Computed values

| formula | space group | system | method | result |
|---|---|---|---|---|
| YAuSnS₃ | Cmcm | - | PET-MAD-S 1.6+D3(BJ) (machine-learned potential) | formation enthalpy -1.23 eV/atom |
| ordered GaTe₀.₅Se₀.₅ | P3̄m1 | P3̄m1 ordered phase, 17% dissimilar pairs | r²SCAN+D3(BJ) | cell volume per atom 27.4 Å^3/atom |
| InGa₅AsSb₅ | P3m1 | - | HSE06 | calculated E_g 0.61 eV |
| CoCuAl₄ | C2/m | - | PBEsol+DMFT | maximum PM-phase persistent d-shell moment 0.065 μ_B; largest equal-time local magnetic moment of any d shell 1.341 μ_B; quasiparticle mass enhancement 1/Z 1.127 |